DFT results

At the r2SCAN level, an O atom (bonded to 3 In and 1 Zn; 2.75 Å from the defect) at an O vacancy holding one H (charge +1; as H on metal; the missing O was bonded to 4 In; nearest metals In at 2.2 Å, In at 2.3 Å, In at 2.5 Å, In at 2.5 Å and Ga at 3.5 Å) in low-density a-InGaZnO₄ (ρ = 5.53 g/cm³) (remark: not checked against measurements; a learned potential made the glass; without the cell's charged background, about 0.2 eV higher per unit of positive charge; with the core hole its sign may differ) shows a ΔEB(O 1s, initial state) with respect to the pristine-film O average of 0.30 eV and an O 1s BE shift (initial state only, same atom, defective minus pristine) of 0.30 eV.